DFT results

Task: estimate the rev-vdW-DF2 result for OOH on Ru(0001) with 5.9 preadsorbed Cl atoms per nm² (slab cell with a surface area of 1.02 nm²) (remark: this method missed its lab check on clean surfaces; an adsorbed state may be short-lived).
Answer: formation energy with H2O(g) and H2(g) as reference states 3.15 eV

Q: What does HSE06 give for H interstitial in amorphous Ga-Sn-Zn-O (Ga:Sn:Zn = 1:2:4) (averaged over 3 sites with Ga1Zn1 surroundings) (remark: a learned potential made the glass; not checked against measurements)?
A: The lowest single-jump barrier, M–H → M′–H, charge -1 is 1.08 eV.

Q: What does HSE06 give for substitutional Zn next to an interstitial Cr atom in Si-I (charge -1, spin 5/2, about C3v symmetry, nucleus: Si with 4 Si at 2.32 to 2.36 Å, 4.83 Å from the atom with the most spin, mean of 3 alike)?
A: The ∫(ρ↑ − ρ↓) dV over the atom's Voronoi cell is 0.018 electrons, the s-orbital spin population in the atom's PAW sphere is 0.004 electrons, the p contribution to the site's PAW-sphere spin magnetisation is 0.002 electrons and the integrated d spin density inside the atomic PAW sphere is 0.002 electrons.

Task: estimate the rev-vdW-DF2 result for the reaction AlF2I* → AlF2* + I* on Al-terminated D023-ZrAl3(110) (remark: this method puts whole depositions too far uphill).
Answer: reaction energy for separately adsorbed reactants and products 0.01 eV

Task: estimate the PBEsol result for Ge at the coincidence-site-lattice interface Ru(0001)/β-Si3N4(0001) (interfacial solute density of one atom per 1.58 nm², 25:3 surface cells in coincidence at 30°, Si3N4 side strained by 2.6% and 2.6%) (remark: not checked against measurements; an idealized interface, with no sites tried inside the Si3N4).
Answer: impurity segregation energy from substitutional solution in bulk ruthenium, energetically most favourable site (negative if bound) -1.37 eV

Task: estimate the TASK on r2SCAN geometries result for heavily gallium-doped ZnSe (F-43m, 1.4×10²¹ dopant atoms/cm³ on 6.25% of the zinc sites) (periodic dopants in the neutral charge state, lattice vectors of the r2SCAN-relaxed undoped host, spin-orbit effects omitted) (remark: not checked against measurements; its carriers are neither clearly free nor bound).
Answer: doping-induced valence band edge shift (aligned at the host cores) -0.027 eV, unfolded weight at the valence band edge E_v 99 %, fraction of the valence band edge state on gallium 0.5 % and VBM spin splitting (minority − majority) 0.025 eV

Q: What does transition-state theory on r2SCAN+rVV10 give for one Co atom adsorbed on two Cu monolayers grown pseudomorphically on Ir(111) (remark: not checked against measurements; the added element's arrangement is assumed; the prefactor is assumed, and may be tenfold off)?
A: The site-exchange rate per path with a top-layer atom, 25 °C is 1.9e+07 s⁻¹, the site-exchange rate per path with a top-layer atom, 100 °C is 2.3e+08 s⁻¹, the site-exchange rate per path with a top-layer atom, 250 °C is 3.9e+09 s⁻¹ and the site-exchange rate per path with a top-layer atom, 400 °C is 1.9e+10 s⁻¹.

Task: estimate the HSE06 on r2SCAN geometries result for an O atom (bonded to 2 In and 1 Ga; 3.26 Å from the defect) at interstitial H (charge +1; as a hydroxyl; nearest metals In at 2.6 Å, In at 2.6 Å, In at 2.6 Å, In at 2.8 Å and In at 3.2 Å) in amorphous oxide of In and Ga in the atomic ratio 3:1 (remark: such values missed their lab check; a learned potential made the glass; includes a lasting rearrangement of the glass).
Answer: ¹⁷O quadrupolar coupling constant C_Q 5.87 MHz